{"compound": "LiYRuH6", "space_group": "F-43m", "method": "r2SCAN + spin-orbit coupling", "valence-band spin-orbit splitting ΔSO [eV]": 0.15, "SOC-induced valence-band spin splitting [meV]": 70, "SOC-induced conduction-band spin splitting [meV]": 0.00, "SOC-induced spin-splitting parameter α (conduction band) [eV Å]": 0.06}
{"compound": "SnCo2YC", "space_group": "Cmcm, #63", "method": "r²SCAN", "ε2^inter(0.5 eV)": 19, "ε2^inter(0.75 eV)": 22, "ε2^inter(1 eV)": 30, "ε2^inter(1.25 eV)": 27, "ε2^inter(1.5 eV)": 22, "ε2^inter(2 eV)": 19}
{"compound": "In5MnSc", "space_group": "P4/mmm, #123", "method": "r²SCAN", "Fermi-level density of states [per eV per atom]": 0.41}
{"compound": "AlPd14Fe", "space_group": "P4/mmm, #123", "method": "r²SCAN", "formation enthalpy [eV atom⁻¹]": -0.21}
{"compound": "Cr2AgRb3O8", "space_group": "P-3m1, #164", "method": "r²SCAN", "hull distance [meV atom⁻¹]": 0.0, "cohesive energy Ec [eV atom⁻¹]": 4.40, "crystal density [g/cm^3]": 4.16}
{"compound": "ordered Hf0.5Ti0.5Ir", "space_group": "Cmcm, #63", "method": "r²SCAN", "ε2^inter(0.5 eV)": 40, "ε2^inter(0.75 eV)": 27, "ε2^inter(1 eV)": 28, "ε2^inter(1.25 eV)": 29, "ε2^inter(1.5 eV)": 30, "ε2^inter(2 eV)": 23}
{"compound": "TeSe2", "space_group": "R-3m, #166", "method": "r2SCAN + spin-orbit coupling", "SOC-induced valence-band spin splitting [meV]": 0.00, "valence-band spin-splitting coefficient α [eV Å]": 0.00, "SOC-induced conduction-band spin splitting [meV]": 0.00, "SOC-induced spin-splitting parameter α (conduction band) [eV Å]": 0.00}
{"compound": "Al3Ag7", "space_group": "C2/m, #12", "method": "r²SCAN", "formation enthalpy [eV atom⁻¹]": -0.03}
{"compound": "PaCs2I4Cl2", "space_group": "C2/m, #12", "method": "r2SCAN+rVV10", "electron effective mass along [010] [m₀]": 3.1, "electron effective mass in a direction tilted 3 degrees from the a axis [m₀]": 40}
{"compound": "ZnMgY", "space_group": "P-62m, #189", "method": "r²SCAN", "optical absorption per unit volume of a small spherical particle in water between 400 and 700 nm [μm²/μm³]": 22, "optical absorption per unit volume of a small spherical particle in water between 700 and 1350 nm [μm²/μm³]": 4.6}
{"compound": "SnAuCa2", "space_group": "P4/mmm, #123", "method": "r²SCAN", "ρλ along the worst axis [×10⁻¹⁶ Ω m²]": 27.7}
{"compound": "VZr2Te4", "space_group": "C2/m, #12", "method": "r2SCAN+rVV10", "average Bader charge of Zr [e]": 1.57, "average Bader charge of V [e]": 1.06, "average Bader charge of Te [e]": -1.05}